DFT results

compound; space group; case; theory; remark; result
V4ZnGeC2; P-6m2, No. 187; point defect N_C, 1-in-8 replacement; PBEsol+DMFT; -; "highest long-lived on-site d-electron moment in the paramagnetic (PM) phase 0.189 μ_B; max. instantaneous d moment 1.841 μ_B"
Sc9ZrAl2; P4/mmm, No. 123; point defect Cd_Al, 1-in-4 replacement; MACE-MPA-0 (machine-learned potential); -; substitutional energy 0.45 eV
PdTl2Br2Cl4; I4/mmm, No. 139; -; DFT-PBEsol; -; mean atomic volume 26.2 Å³ per atom
HfCo6Si6; P6/mmm, No. 191; -; PET-OMat-S (machine-learned potential); -; "single-crystal elastic constant C44 106.7 GPa; Poisson's ratio ν_H in the Hill approximation 0.250; aggregate compressional wave velocity V_P 7.041 km s⁻¹; polycrystalline transverse sound velocity 4.064 km s⁻¹; Debye temperature from elastic wave velocities 586.9 K"
Nb5Se4; I4/m; -; SG4; -; mean density of states in a window of roughly ±0.4 eV centred on E_F 0.560 states/eV per atom
BaIrNiZn; R3m, No. 160; (11-20)-oriented surface, 8.5 Å thick layer; BEEF-vdW; -; mean density of states in a window of roughly ±0.2 eV centred on E_F 0.809 states/eV per atom
Ge2Si; I41/amd, No. 141; (1 0 1)-oriented surface, d_slab = 3.9 Å, hydrogen termination; DFT-PBEsol; -; EA 3.03 eV
Ni2Si3; P63/mmc, No. 194; point defect Va_Ni^{×}, supercell size: 40 atoms, chemical potential limit: Si-rich; PET-OMat-S (machine-learned potential); -; defect formation energy 1.10 eV
K2TlBr3; Immm; (001) surface, 13.9 Å film; SCAN+rVV10; -; theoretical VBM–CBM gap 3.89 eV
Y5HfP6; C2/m, No. 12; (0 1 0)-oriented surface, 17.6 Å thick layer; DFT (LDA); -; theoretical VBM–CBM gap 0.00 eV
MgCdS2; Pmc21, No. 26; -; LDA (VWN); -; theoretical minimum vertical band gap 1.934 eV
Sr2Pt6BSb; R-3m, No. 166; point defect P_B, 1-in-4 replacement; BEEF-vdW; -; substitutional energy 0.13 eV
zeta′-Au5Sn; -; point defect Nb_Au (next to 10 Au and 2 Sn), 1-in-20 replacement; r²SCAN+rVV10; -; mean density of states in a window of roughly ±0.4 eV centred on E_F 0.357 states/eV per atom
MoVS3Se; P1, No. 1; point defect Sb_Mo (next to 4 S and 2 Se), 1-in-4 replacement; vdW-DF; doubtful: it includes the strain energy of another functional's geometry; substitutional energy 4.39 eV
Cs2Li4AsSb; Pmm2, No. 25; point defect Pt_Li (next to 1 As, 3 Li and 2 Sb), 1-in-16 replacement; DFT-r2SCAN; -; substitutional energy 1.03 eV
Hf4AuSnN2; P-6m2, No. 187; (11-20)-oriented surface, 6.5 Å thick layer; DFT-PBEsol; -; γ_surf 1.89 J/m^2